Calculated properties

Nb4AuSiC2 [P-6m2]
functional: PBEsol
density of states within about 0.2 eV of the Fermi level: 0.544 states/eV per atom
shear modulus (Hill average): 86.85 GPa
Young's modulus (Hill average): 229.8 GPa
elastic constant C11: 312.5 GPa
elastic constant C12: 143.9 GPa
elastic constant C13: 182.0 GPa